Relaxed structures from a DFT study of an adlayer of OH on Rh(100)

They can include metastable forms and reference structures, such as a clean host or a free molecule. Learned potentials proposed many of the starting structures, and made any amorphous part.

A slab (HORh80), relaxed in rev-vdW-DF2 with the first 48 atoms held:
82
Lattice="10.7803 0 0 0 10.7803 0 0 0 22.5" pbc="T T F"
Rh 0 0 6
Rh 2.695 0 6
Rh 5.39 0 6
Rh 8.085 0 6
Rh 0 2.695 6
Rh 2.695 2.695 6
Rh 5.39 2.695 6
Rh 8.085 2.695 6
Rh 0 5.39 6
Rh 2.695 5.39 6
Rh 5.39 5.39 6
Rh 8.085 5.39 6
Rh 0 8.085 6
Rh 2.695 8.085 6
Rh 5.39 8.085 6
Rh 8.085 8.085 6
Rh 1.347 1.347 7.906
Rh 4.043 1.347 7.906
Rh 6.738 1.347 7.906
Rh 9.433 1.347 7.906
Rh 1.347 4.043 7.906
Rh 4.043 4.043 7.906
Rh 6.738 4.043 7.906
Rh 9.433 4.043 7.906
Rh 1.347 6.738 7.906
Rh 4.043 6.738 7.906
Rh 6.738 6.738 7.906
Rh 9.433 6.738 7.906
Rh 1.347 9.433 7.906
Rh 4.043 9.433 7.906
Rh 6.738 9.433 7.906
Rh 9.433 9.433 7.906
Rh 0 0 9.811
Rh 2.695 0 9.811
Rh 5.39 0 9.811
Rh 8.085 0 9.811
Rh 0 2.695 9.811
Rh 2.695 2.695 9.811
Rh 5.39 2.695 9.811
Rh 8.085 2.695 9.811
Rh 0 5.39 9.811
Rh 2.695 5.39 9.811
Rh 5.39 5.39 9.811
Rh 8.085 5.39 9.811
Rh 0 8.085 9.811
Rh 2.695 8.085 9.811
Rh 5.39 8.085 9.811
Rh 8.085 8.085 9.811
Rh 1.337 1.339 11.744
Rh 4.043 1.346 11.733
Rh 6.749 1.339 11.744
Rh 9.433 1.353 11.742
Rh 1.351 4.04 11.726
Rh 4.043 4.043 11.728
Rh 6.734 4.04 11.726
Rh 9.433 4.044 11.728
Rh 1.354 6.739 11.724
Rh 4.043 6.738 11.73
Rh 6.731 6.739 11.724
Rh 9.433 6.736 11.726
Rh 1.337 9.442 11.743
Rh 4.043 9.433 11.733
Rh 6.748 9.442 11.742
Rh 9.433 9.43 11.739
Rh 0.008 2.718 13.548
Rh 8.077 2.718 13.548
Rh 0.004 8.065 13.546
Rh 8.081 8.065 13.546
Rh 2.703 0 13.556
Rh 5.382 0 13.556
Rh 2.698 2.698 13.555
Rh 5.387 2.698 13.555
Rh 0.001 5.393 13.55
Rh 2.694 5.39 13.553
Rh 5.391 5.39 13.553
Rh 8.084 5.393 13.55
Rh 2.697 8.082 13.556
Rh 5.388 8.082 13.556
Rh 0.051 10.775 13.638
Rh 8.033 10.775 13.638
O 9.432 0.058 15.172
H 9.432 9.979 15.64

A slab (HORh80), relaxed in rev-vdW-DF2 with the first 48 atoms held:
82
Lattice="10.7803 0 0 0 10.7803 0 0 0 22.5" pbc="T T F"
Rh 0 0 6
Rh 2.695 0 6
Rh 5.39 0 6
Rh 8.085 0 6
Rh 0 2.695 6
Rh 2.695 2.695 6
Rh 5.39 2.695 6
Rh 8.085 2.695 6
Rh 0 5.39 6
Rh 2.695 5.39 6
Rh 5.39 5.39 6
Rh 8.085 5.39 6
Rh 0 8.085 6
Rh 2.695 8.085 6
Rh 5.39 8.085 6
Rh 8.085 8.085 6
Rh 1.347 1.347 7.906
Rh 4.043 1.347 7.906
Rh 6.738 1.347 7.906
Rh 9.433 1.347 7.906
Rh 1.347 4.043 7.906
Rh 4.043 4.043 7.906
Rh 6.738 4.043 7.906
Rh 9.433 4.043 7.906
Rh 1.347 6.738 7.906
Rh 4.043 6.738 7.906
Rh 6.738 6.738 7.906
Rh 9.433 6.738 7.906
Rh 1.347 9.433 7.906
Rh 4.043 9.433 7.906
Rh 6.738 9.433 7.906
Rh 9.433 9.433 7.906
Rh 0 0 9.811
Rh 2.695 0 9.811
Rh 5.39 0 9.811
Rh 8.085 0 9.811
Rh 0 2.695 9.811
Rh 2.695 2.695 9.811
Rh 5.39 2.695 9.811
Rh 8.085 2.695 9.811
Rh 0 5.39 9.811
Rh 2.695 5.39 9.811
Rh 5.39 5.39 9.811
Rh 8.085 5.39 9.811
Rh 0 8.085 9.811
Rh 2.695 8.085 9.811
Rh 5.39 8.085 9.811
Rh 8.085 8.085 9.811
Rh 4.043 1.351 11.73
Rh 9.433 1.358 11.725
Rh 1.351 4.043 11.73
Rh 4.043 4.043 11.73
Rh 6.734 4.043 11.73
Rh 9.433 4.043 11.725
Rh 4.043 6.734 11.73
Rh 9.433 6.727 11.725
Rh 1.358 9.433 11.725
Rh 4.043 9.433 11.725
Rh 6.727 9.433 11.724
Rh 9.433 9.433 11.721
Rh 1.334 1.334 11.753
Rh 6.752 1.334 11.753
Rh 1.334 6.752 11.753
Rh 6.752 6.752 11.753
Rh 0.025 0.025 13.574
Rh 2.712 0 13.557
Rh 5.373 0 13.557
Rh 8.06 0.025 13.574
Rh 0 2.712 13.557
Rh 2.698 2.698 13.558
Rh 5.387 2.698 13.558
Rh 8.085 2.712 13.557
Rh 0 5.374 13.557
Rh 2.698 5.387 13.558
Rh 5.387 5.387 13.558
Rh 8.085 5.374 13.557
Rh 0.025 8.06 13.574
Rh 2.712 8.085 13.557
Rh 5.373 8.085 13.557
Rh 8.06 8.06 13.574
O 9.429 9.432 14.799
H 9.426 9.432 15.777

A slab (H4O4Rh80), relaxed in rev-vdW-DF2 with the first 48 atoms held:
88
Lattice="10.7803 0 0 0 10.7803 0 0 0 22.5" pbc="T T F"
Rh 0 0 6
Rh 2.695 0 6
Rh 5.39 0 6
Rh 8.085 0 6
Rh 0 2.695 6
Rh 2.695 2.695 6
Rh 5.39 2.695 6
Rh 8.085 2.695 6
Rh 0 5.39 6
Rh 2.695 5.39 6
Rh 5.39 5.39 6
Rh 8.085 5.39 6
Rh 0 8.085 6
Rh 2.695 8.085 6
Rh 5.39 8.085 6
Rh 8.085 8.085 6
Rh 1.347 1.347 7.906
Rh 4.043 1.347 7.906
Rh 6.738 1.347 7.906
Rh 9.433 1.347 7.906
Rh 1.347 4.043 7.906
Rh 4.043 4.043 7.906
Rh 6.738 4.043 7.906
Rh 9.433 4.043 7.906
Rh 1.347 6.738 7.906
Rh 4.043 6.738 7.906
Rh 6.738 6.738 7.906
Rh 9.433 6.738 7.906
Rh 1.347 9.433 7.906
Rh 4.043 9.433 7.906
Rh 6.738 9.433 7.906
Rh 9.433 9.433 7.906
Rh 0 0 9.811
Rh 2.695 0 9.811
Rh 5.39 0 9.811
Rh 8.085 0 9.811
Rh 0 2.695 9.811
Rh 2.695 2.695 9.811
Rh 5.39 2.695 9.811
Rh 8.085 2.695 9.811
Rh 0 5.39 9.811
Rh 2.695 5.39 9.811
Rh 5.39 5.39 9.811
Rh 8.085 5.39 9.811
Rh 0 8.085 9.811
Rh 2.695 8.085 9.811
Rh 5.39 8.085 9.811
Rh 8.085 8.085 9.811
Rh 1.332 1.347 11.742
Rh 4.043 1.346 11.719
Rh 6.753 1.347 11.743
Rh 9.432 1.345 11.728
Rh 1.332 4.042 11.742
Rh 4.043 4.041 11.719
Rh 6.753 4.042 11.743
Rh 9.433 4.04 11.728
Rh 1.332 6.737 11.742
Rh 4.043 6.736 11.719
Rh 6.753 6.737 11.743
Rh 9.433 6.735 11.728
Rh 1.332 9.432 11.742
Rh 4.043 9.431 11.719
Rh 6.753 9.432 11.743
Rh 9.432 9.431 11.728
Rh 2.715 -0.001 13.551
Rh 0.07 2.689 13.604
Rh 2.715 2.694 13.551
Rh 5.371 2.694 13.551
Rh 8.015 2.69 13.606
Rh 0.07 5.384 13.604
Rh 2.715 5.39 13.551
Rh 5.371 5.389 13.551
Rh 8.015 5.385 13.606
Rh 0.07 8.079 13.604
Rh 2.715 8.085 13.551
Rh 5.371 8.084 13.551
Rh 8.016 8.08 13.606
Rh 0.07 10.774 13.604
Rh 5.371 10.779 13.551
Rh 8.015 10.775 13.606
O 9.434 2.688 15.136
O 9.434 5.384 15.136
O 9.434 8.079 15.136
O 9.434 10.774 15.136
H 9.432 1.784 15.542
H 9.433 4.479 15.543
H 9.432 7.174 15.542
H 9.432 9.869 15.543

A slab (H4O4Rh80), relaxed in rev-vdW-DF2 with the first 48 atoms held:
88
Lattice="10.7803 0 0 0 10.7803 0 0 0 22.5" pbc="T T F"
Rh 0 0 6
Rh 2.695 0 6
Rh 5.39 0 6
Rh 8.085 0 6
Rh 0 2.695 6
Rh 2.695 2.695 6
Rh 5.39 2.695 6
Rh 8.085 2.695 6
Rh 0 5.39 6
Rh 2.695 5.39 6
Rh 5.39 5.39 6
Rh 8.085 5.39 6
Rh 0 8.085 6
Rh 2.695 8.085 6
Rh 5.39 8.085 6
Rh 8.085 8.085 6
Rh 1.347 1.347 7.906
Rh 4.043 1.347 7.906
Rh 6.738 1.347 7.906
Rh 9.433 1.347 7.906
Rh 1.347 4.043 7.906
Rh 4.043 4.043 7.906
Rh 6.738 4.043 7.906
Rh 9.433 4.043 7.906
Rh 1.347 6.738 7.906
Rh 4.043 6.738 7.906
Rh 6.738 6.738 7.906
Rh 9.433 6.738 7.906
Rh 1.347 9.433 7.906
Rh 4.043 9.433 7.906
Rh 6.738 9.433 7.906
Rh 9.433 9.433 7.906
Rh 0 0 9.811
Rh 2.695 0 9.811
Rh 5.39 0 9.811
Rh 8.085 0 9.811
Rh 0 2.695 9.811
Rh 2.695 2.695 9.811
Rh 5.39 2.695 9.811
Rh 8.085 2.695 9.811
Rh 0 5.39 9.811
Rh 2.695 5.39 9.811
Rh 5.39 5.39 9.811
Rh 8.085 5.39 9.811
Rh 0 8.085 9.811
Rh 2.695 8.085 9.811
Rh 5.39 8.085 9.811
Rh 8.085 8.085 9.811
Rh 9.432 1.349 11.732
Rh 4.043 1.353 11.734
Rh 1.341 4.031 11.723
Rh 4.043 4.043 11.72
Rh 6.744 4.031 11.723
Rh 9.433 4.047 11.723
Rh 1.337 6.746 11.719
Rh 4.042 6.734 11.715
Rh 6.749 6.747 11.72
Rh 9.432 6.732 11.725
Rh 4.043 9.427 11.731
Rh 9.433 9.427 11.733
Rh 1.341 1.339 11.754
Rh 6.745 1.339 11.754
Rh 1.34 9.441 11.752
Rh 6.746 9.441 11.752
Rh 2.697 2.72 13.542
Rh 5.389 2.72 13.542
Rh 0.012 5.39 13.526
Rh 2.699 5.392 13.546
Rh 5.385 5.391 13.546
Rh 8.072 5.39 13.527
Rh 2.706 8.063 13.54
Rh 5.38 8.062 13.54
Rh 0.054 2.716 13.623
Rh 8.031 2.716 13.623
Rh 0.06 8.053 13.615
Rh 8.026 8.052 13.616
Rh 0.063 10.776 13.609
Rh 2.666 10.776 13.633
Rh 5.42 10.775 13.635
Rh 8.02 10.775 13.609
O 9.432 2.655 15.127
O 9.432 10.777 15.135
O 4.043 0.031 15.184
O 9.434 8.16 15.188
H 9.432 1.728 15.487
H 9.433 9.865 15.535
H 4.043 9.932 15.614
H 9.433 7.343 15.721

A slab (H6O6Rh80), relaxed in rev-vdW-DF2 with the first 48 atoms held:
92
Lattice="10.7803 0 0 0 10.7803 0 0 0 22.5" pbc="T T F"
Rh 0 0 6
Rh 2.695 0 6
Rh 5.39 0 6
Rh 8.085 0 6
Rh 0 2.695 6
Rh 2.695 2.695 6
Rh 5.39 2.695 6
Rh 8.085 2.695 6
Rh 0 5.39 6
Rh 2.695 5.39 6
Rh 5.39 5.39 6
Rh 8.085 5.39 6
Rh 0 8.085 6
Rh 2.695 8.085 6
Rh 5.39 8.085 6
Rh 8.085 8.085 6
Rh 1.347 1.347 7.906
Rh 4.043 1.347 7.906
Rh 6.738 1.347 7.906
Rh 9.433 1.347 7.906
Rh 1.347 4.043 7.906
Rh 4.043 4.043 7.906
Rh 6.738 4.043 7.906
Rh 9.433 4.043 7.906
Rh 1.347 6.738 7.906
Rh 4.043 6.738 7.906
Rh 6.738 6.738 7.906
Rh 9.433 6.738 7.906
Rh 1.347 9.433 7.906
Rh 4.043 9.433 7.906
Rh 6.738 9.433 7.906
Rh 9.433 9.433 7.906
Rh 0 0 9.811
Rh 2.695 0 9.811
Rh 5.39 0 9.811
Rh 8.085 0 9.811
Rh 0 2.695 9.811
Rh 2.695 2.695 9.811
Rh 5.39 2.695 9.811
Rh 8.085 2.695 9.811
Rh 0 5.39 9.811
Rh 2.695 5.39 9.811
Rh 5.39 5.39 9.811
Rh 8.085 5.39 9.811
Rh 0 8.085 9.811
Rh 2.695 8.085 9.811
Rh 5.39 8.085 9.811
Rh 8.085 8.085 9.811
Rh 1.34 1.339 11.744
Rh 6.745 1.339 11.744
Rh 9.433 1.345 11.721
Rh 4.043 1.355 11.72
Rh 1.319 4.041 11.723
Rh 4.043 4.04 11.706
Rh 6.766 4.041 11.723
Rh 9.433 4.041 11.72
Rh 1.34 6.746 11.742
Rh 4.043 6.728 11.718
Rh 6.746 6.746 11.742
Rh 9.433 6.734 11.72
Rh 4.043 9.43 11.728
Rh 9.433 9.43 11.719
Rh 1.356 9.432 11.759
Rh 6.729 9.432 11.759
Rh 2.705 2.718 13.534
Rh 5.38 2.718 13.534
Rh 2.709 5.369 13.532
Rh 5.376 5.369 13.532
Rh 2.657 0.023 13.624
Rh 5.428 0.023 13.624
Rh 0.065 2.689 13.598
Rh 8.02 2.689 13.598
Rh 0.067 5.384 13.599
Rh 8.018 5.384 13.599
Rh 0.049 8.08 13.603
Rh 2.655 8.051 13.616
Rh 5.43 8.051 13.616
Rh 8.036 8.08 13.603
Rh 0.054 10.776 13.604
Rh 8.031 10.776 13.604
O 9.433 2.694 15.135
O 9.433 5.383 15.134
O 9.433 8.075 15.149
O 4.043 10.77 15.136
O 9.433 10.777 15.147
O 4.043 8.128 15.193
H 9.433 1.791 15.544
H 9.433 4.476 15.536
H 9.433 7.164 15.543
H 4.043 9.846 15.505
H 9.433 9.871 15.552
H 4.043 7.293 15.699

A slab (H6O6Rh80), relaxed in rev-vdW-DF2 with the first 48 atoms held:
92
Lattice="10.7803 0 0 0 10.7803 0 0 0 22.5" pbc="T T F"
Rh 0 0 6
Rh 2.695 0 6
Rh 5.39 0 6
Rh 8.085 0 6
Rh 0 2.695 6
Rh 2.695 2.695 6
Rh 5.39 2.695 6
Rh 8.085 2.695 6
Rh 0 5.39 6
Rh 2.695 5.39 6
Rh 5.39 5.39 6
Rh 8.085 5.39 6
Rh 0 8.085 6
Rh 2.695 8.085 6
Rh 5.39 8.085 6
Rh 8.085 8.085 6
Rh 1.347 1.347 7.906
Rh 4.043 1.347 7.906
Rh 6.738 1.347 7.906
Rh 9.433 1.347 7.906
Rh 1.347 4.043 7.906
Rh 4.043 4.043 7.906
Rh 6.738 4.043 7.906
Rh 9.433 4.043 7.906
Rh 1.347 6.738 7.906
Rh 4.043 6.738 7.906
Rh 6.738 6.738 7.906
Rh 9.433 6.738 7.906
Rh 1.347 9.433 7.906
Rh 4.043 9.433 7.906
Rh 6.738 9.433 7.906
Rh 9.433 9.433 7.906
Rh 0 0 9.811
Rh 2.695 0 9.811
Rh 5.39 0 9.811
Rh 8.085 0 9.811
Rh 0 2.695 9.811
Rh 2.695 2.695 9.811
Rh 5.39 2.695 9.811
Rh 8.085 2.695 9.811
Rh 0 5.39 9.811
Rh 2.695 5.39 9.811
Rh 5.39 5.39 9.811
Rh 8.085 5.39 9.811
Rh 0 8.085 9.811
Rh 2.695 8.085 9.811
Rh 5.39 8.085 9.811
Rh 8.085 8.085 9.811
Rh 1.352 1.338 11.748
Rh 6.735 1.34 11.749
Rh 9.432 1.323 11.746
Rh 4.044 1.357 11.708
Rh 1.363 4.042 11.738
Rh 4.043 4.041 11.719
Rh 6.724 4.042 11.739
Rh 9.433 4.04 11.717
Rh 1.351 6.744 11.747
Rh 4.044 6.725 11.708
Rh 6.735 6.744 11.748
Rh 9.432 6.758 11.745
Rh 1.372 9.431 11.736
Rh 4.043 9.431 11.71
Rh 6.712 9.432 11.737
Rh 9.434 9.431 11.73
Rh 2.657 0 13.588
Rh 5.424 0.002 13.581
Rh 0.017 0.055 13.615
Rh 8.075 0.05 13.62
Rh 2.634 2.69 13.6
Rh 5.454 2.691 13.599
Rh 8.1 2.705 13.551
Rh 10.767 2.709 13.552
Rh 2.634 5.386 13.599
Rh 5.453 5.386 13.599
Rh 8.1 5.379 13.551
Rh 10.766 5.374 13.551
Rh 0.016 8.029 13.614
Rh 8.075 8.033 13.619
Rh 2.656 8.076 13.586
Rh 5.423 8.077 13.582
O 4.045 2.694 15.141
O 4.043 5.387 15.14
O 4.04 8.084 15.15
O 8.095 9.431 15.128
O 4.046 10.771 15.149
O 10.719 9.431 15.188
H 4.049 1.79 15.548
H 4.045 4.481 15.543
H 4.048 7.175 15.548
H 9.017 9.431 15.503
H 4.067 9.861 15.543
H 0.768 9.43 15.702

A slab (H6O6Rh80), relaxed in rev-vdW-DF2 with the first 48 atoms held:
92
Lattice="10.7803 0 0 0 10.7803 0 0 0 22.5" pbc="T T F"
Rh 0 0 6
Rh 2.695 0 6
Rh 5.39 0 6
Rh 8.085 0 6
Rh 0 2.695 6
Rh 2.695 2.695 6
Rh 5.39 2.695 6
Rh 8.085 2.695 6
Rh 0 5.39 6
Rh 2.695 5.39 6
Rh 5.39 5.39 6
Rh 8.085 5.39 6
Rh 0 8.085 6
Rh 2.695 8.085 6
Rh 5.39 8.085 6
Rh 8.085 8.085 6
Rh 1.347 1.347 7.906
Rh 4.043 1.347 7.906
Rh 6.738 1.347 7.906
Rh 9.433 1.347 7.906
Rh 1.347 4.043 7.906
Rh 4.043 4.043 7.906
Rh 6.738 4.043 7.906
Rh 9.433 4.043 7.906
Rh 1.347 6.738 7.906
Rh 4.043 6.738 7.906
Rh 6.738 6.738 7.906
Rh 9.433 6.738 7.906
Rh 1.347 9.433 7.906
Rh 4.043 9.433 7.906
Rh 6.738 9.433 7.906
Rh 9.433 9.433 7.906
Rh 0 0 9.811
Rh 2.695 0 9.811
Rh 5.39 0 9.811
Rh 8.085 0 9.811
Rh 0 2.695 9.811
Rh 2.695 2.695 9.811
Rh 5.39 2.695 9.811
Rh 8.085 2.695 9.811
Rh 0 5.39 9.811
Rh 2.695 5.39 9.811
Rh 5.39 5.39 9.811
Rh 8.085 5.39 9.811
Rh 0 8.085 9.811
Rh 2.695 8.085 9.811
Rh 5.39 8.085 9.811
Rh 8.085 8.085 9.811
Rh 4.043 1.345 11.719
Rh 9.433 1.346 11.72
Rh 1.338 1.353 11.739
Rh 6.747 1.353 11.739
Rh 1.337 4.034 11.741
Rh 4.043 4.044 11.72
Rh 6.748 4.034 11.741
Rh 9.433 4.039 11.722
Rh 1.338 6.743 11.74
Rh 4.043 6.735 11.719
Rh 6.747 6.743 11.74
Rh 9.433 6.736 11.72
Rh 1.337 9.424 11.741
Rh 4.043 9.434 11.72
Rh 6.748 9.424 11.741
Rh 9.433 9.429 11.722
Rh 2.701 0.002 13.527
Rh 5.384 0.002 13.527
Rh 2.701 5.392 13.527
Rh 5.384 5.392 13.527
Rh 0.061 2.689 13.605
Rh 2.664 2.692 13.627
Rh 5.42 2.693 13.627
Rh 8.024 2.689 13.605
Rh 0.06 5.384 13.596
Rh 8.025 5.384 13.596
Rh 0.061 8.079 13.605
Rh 2.664 8.083 13.627
Rh 5.42 8.083 13.627
Rh 8.024 8.079 13.605
Rh 0.06 10.774 13.596
Rh 8.025 10.774 13.596
O 9.433 2.687 15.14
O 9.433 5.385 15.139
O 9.433 8.077 15.14
O 9.433 10.775 15.139
O 4.043 2.732 15.178
O 4.043 8.122 15.178
H 9.433 1.778 15.54
H 9.433 4.481 15.544
H 9.433 7.169 15.54
H 9.433 9.871 15.544
H 4.042 1.852 15.609
H 4.042 7.242 15.609

A slab (H6O6Rh80), relaxed in rev-vdW-DF2 with the first 48 atoms held:
92
Lattice="10.7803 0 0 0 10.7803 0 0 0 22.5" pbc="T T F"
Rh 0 0 6
Rh 2.695 0 6
Rh 5.39 0 6
Rh 8.085 0 6
Rh 0 2.695 6
Rh 2.695 2.695 6
Rh 5.39 2.695 6
Rh 8.085 2.695 6
Rh 0 5.39 6
Rh 2.695 5.39 6
Rh 5.39 5.39 6
Rh 8.085 5.39 6
Rh 0 8.085 6
Rh 2.695 8.085 6
Rh 5.39 8.085 6
Rh 8.085 8.085 6
Rh 1.347 1.347 7.906
Rh 4.043 1.347 7.906
Rh 6.738 1.347 7.906
Rh 9.433 1.347 7.906
Rh 1.347 4.043 7.906
Rh 4.043 4.043 7.906
Rh 6.738 4.043 7.906
Rh 9.433 4.043 7.906
Rh 1.347 6.738 7.906
Rh 4.043 6.738 7.906
Rh 6.738 6.738 7.906
Rh 9.433 6.738 7.906
Rh 1.347 9.433 7.906
Rh 4.043 9.433 7.906
Rh 6.738 9.433 7.906
Rh 9.433 9.433 7.906
Rh 0 0 9.811
Rh 2.695 0 9.811
Rh 5.39 0 9.811
Rh 8.085 0 9.811
Rh 0 2.695 9.811
Rh 2.695 2.695 9.811
Rh 5.39 2.695 9.811
Rh 8.085 2.695 9.811
Rh 0 5.39 9.811
Rh 2.695 5.39 9.811
Rh 5.39 5.39 9.811
Rh 8.085 5.39 9.811
Rh 0 8.085 9.811
Rh 2.695 8.085 9.811
Rh 5.39 8.085 9.811
Rh 8.085 8.085 9.811
Rh 4.043 1.341 11.716
Rh 9.433 1.341 11.715
Rh 1.347 1.364 11.725
Rh 6.738 1.364 11.725
Rh 4.043 4.035 11.723
Rh 9.433 4.035 11.723
Rh 4.043 6.741 11.722
Rh 9.433 6.741 11.722
Rh 1.348 9.414 11.725
Rh 4.043 9.436 11.718
Rh 6.738 9.414 11.725
Rh 9.433 9.436 11.718
Rh 1.348 4.045 11.757
Rh 6.737 4.044 11.757
Rh 1.347 6.737 11.756
Rh 6.738 6.737 11.756
Rh 0.005 0 13.522
Rh 2.689 0 13.522
Rh 5.396 -0.001 13.522
Rh 8.08 0 13.522
Rh 0.044 2.66 13.613
Rh 2.651 2.661 13.614
Rh 5.434 2.66 13.613
Rh 8.041 2.66 13.613
Rh 0.047 5.387 13.6
Rh 2.648 5.387 13.599
Rh 5.438 5.386 13.6
Rh 8.038 5.387 13.6
Rh 0.046 8.109 13.622
Rh 2.649 8.109 13.622
Rh 5.435 8.11 13.622
Rh 8.04 8.11 13.622
O 4.042 5.392 15.143
O 9.433 5.391 15.143
O 4.043 8.05 15.132
O 9.433 8.052 15.132
O 4.043 2.765 15.194
O 9.432 2.767 15.194
H 4.041 4.482 15.545
H 9.434 4.48 15.543
H 4.043 7.121 15.487
H 9.433 7.123 15.488
H 4.042 1.937 15.709
H 9.432 1.941 15.713

A slab (H8O8Rh80), relaxed in rev-vdW-DF2 with the first 48 atoms held:
96
Lattice="10.7803 0 0 0 10.7803 0 0 0 22.5" pbc="T T F"
Rh 0 0 6
Rh 2.695 0 6
Rh 5.39 0 6
Rh 8.085 0 6
Rh 0 2.695 6
Rh 2.695 2.695 6
Rh 5.39 2.695 6
Rh 8.085 2.695 6
Rh 0 5.39 6
Rh 2.695 5.39 6
Rh 5.39 5.39 6
Rh 8.085 5.39 6
Rh 0 8.085 6
Rh 2.695 8.085 6
Rh 5.39 8.085 6
Rh 8.085 8.085 6
Rh 1.347 1.347 7.906
Rh 4.043 1.347 7.906
Rh 6.738 1.347 7.906
Rh 9.433 1.347 7.906
Rh 1.347 4.043 7.906
Rh 4.043 4.043 7.906
Rh 6.738 4.043 7.906
Rh 9.433 4.043 7.906
Rh 1.347 6.738 7.906
Rh 4.043 6.738 7.906
Rh 6.738 6.738 7.906
Rh 9.433 6.738 7.906
Rh 1.347 9.433 7.906
Rh 4.043 9.433 7.906
Rh 6.738 9.433 7.906
Rh 9.433 9.433 7.906
Rh 0 0 9.811
Rh 2.695 0 9.811
Rh 5.39 0 9.811
Rh 8.085 0 9.811
Rh 0 2.695 9.811
Rh 2.695 2.695 9.811
Rh 5.39 2.695 9.811
Rh 8.085 2.695 9.811
Rh 0 5.39 9.811
Rh 2.695 5.39 9.811
Rh 5.39 5.39 9.811
Rh 8.085 5.39 9.811
Rh 0 8.085 9.811
Rh 2.695 8.085 9.811
Rh 5.39 8.085 9.811
Rh 8.085 8.085 9.811
Rh 1.348 1.346 11.747
Rh 4.042 1.344 11.712
Rh 6.738 1.346 11.748
Rh 9.432 1.344 11.712
Rh 1.348 4.04 11.747
Rh 4.042 4.039 11.712
Rh 6.738 4.04 11.747
Rh 9.432 4.039 11.712
Rh 1.348 6.735 11.746
Rh 4.042 6.734 11.712
Rh 6.738 6.735 11.747
Rh 9.432 6.734 11.712
Rh 1.348 9.431 11.747
Rh 4.042 9.429 11.713
Rh 6.738 9.431 11.747
Rh 9.433 9.429 11.712
Rh 0.044 2.688 13.597
Rh 2.648 2.69 13.599
Rh 5.434 2.689 13.597
Rh 8.04 2.69 13.598
Rh 0.043 5.383 13.597
Rh 2.648 5.385 13.6
Rh 5.435 5.384 13.597
Rh 8.04 5.385 13.599
Rh 0.045 8.079 13.598
Rh 2.649 8.08 13.598
Rh 5.435 8.079 13.597
Rh 8.039 8.08 13.599
Rh 0.045 10.774 13.597
Rh 2.649 10.775 13.599
Rh 5.436 10.774 13.598
Rh 8.042 10.775 13.598
O 9.434 2.691 15.149
O 4.043 5.386 15.149
O 9.435 5.384 15.149
O 4.043 8.08 15.148
O 9.434 8.079 15.149
O 4.043 10.774 15.148
O 9.434 10.775 15.149
O 4.043 2.69 15.15
H 4.041 1.782 15.549
H 9.433 1.784 15.55
H 4.041 4.479 15.55
H 9.435 4.476 15.547
H 4.041 7.172 15.547
H 9.434 7.17 15.547
H 4.042 9.865 15.546
H 9.432 9.867 15.549

A slab (H8O8Rh80), relaxed in rev-vdW-DF2 with the first 48 atoms held:
96
Lattice="10.7803 0 0 0 10.7803 0 0 0 22.5" pbc="T T F"
Rh 0 0 6
Rh 2.695 0 6
Rh 5.39 0 6
Rh 8.085 0 6
Rh 0 2.695 6
Rh 2.695 2.695 6
Rh 5.39 2.695 6
Rh 8.085 2.695 6
Rh 0 5.39 6
Rh 2.695 5.39 6
Rh 5.39 5.39 6
Rh 8.085 5.39 6
Rh 0 8.085 6
Rh 2.695 8.085 6
Rh 5.39 8.085 6
Rh 8.085 8.085 6
Rh 1.347 1.347 7.906
Rh 4.043 1.347 7.906
Rh 6.738 1.347 7.906
Rh 9.433 1.347 7.906
Rh 1.347 4.043 7.906
Rh 4.043 4.043 7.906
Rh 6.738 4.043 7.906
Rh 9.433 4.043 7.906
Rh 1.347 6.738 7.906
Rh 4.043 6.738 7.906
Rh 6.738 6.738 7.906
Rh 9.433 6.738 7.906
Rh 1.347 9.433 7.906
Rh 4.043 9.433 7.906
Rh 6.738 9.433 7.906
Rh 9.433 9.433 7.906
Rh 0 0 9.811
Rh 2.695 0 9.811
Rh 5.39 0 9.811
Rh 8.085 0 9.811
Rh 0 2.695 9.811
Rh 2.695 2.695 9.811
Rh 5.39 2.695 9.811
Rh 8.085 2.695 9.811
Rh 0 5.39 9.811
Rh 2.695 5.39 9.811
Rh 5.39 5.39 9.811
Rh 8.085 5.39 9.811
Rh 0 8.085 9.811
Rh 2.695 8.085 9.811
Rh 5.39 8.085 9.811
Rh 8.085 8.085 9.811
Rh 1.347 1.349 11.745
Rh 4.046 1.34 11.709
Rh 6.742 1.345 11.747
Rh 9.43 1.338 11.71
Rh 1.347 4.041 11.746
Rh 4.047 4.044 11.708
Rh 6.741 4.041 11.747
Rh 9.428 4.044 11.707
Rh 1.361 6.724 11.741
Rh 4.03 6.745 11.732
Rh 6.722 6.725 11.732
Rh 9.442 6.747 11.713
Rh 1.361 9.443 11.739
Rh 4.028 9.417 11.733
Rh 6.723 9.439 11.732
Rh 9.444 9.418 11.715
Rh 8.087 8.083 13.518
Rh 2.651 0.01 13.598
Rh 0.049 2.691 13.588
Rh 2.655 2.692 13.591
Rh 5.436 2.69 13.595
Rh 8.037 2.688 13.596
Rh 0.032 5.386 13.602
Rh 2.646 5.369 13.601
Rh 5.447 5.382 13.6
Rh 8.05 5.406 13.621
Rh 5.476 8.079 13.585
Rh 10.701 8.084 13.581
Rh 0.036 10.775 13.591
Rh 5.446 10.777 13.601
Rh 8.047 10.75 13.612
Rh 2.656 8.081 13.698
O 4.048 0.002 15.147
O 4.047 2.691 15.147
O 9.436 2.689 15.135
O 9.443 5.34 15.137
O 9.447 0.066 15.187
O 4.047 5.381 15.15
O 1.159 8.095 15.215
O 4.17 8.084 15.173
H 4.047 1.783 15.546
H 9.44 1.779 15.537
H 9.437 4.407 15.483
H 4.052 4.471 15.546
H 1.135 7.202 15.618
H 4.159 7.176 15.571
H 4.059 9.878 15.554
H 9.482 10.01 15.691
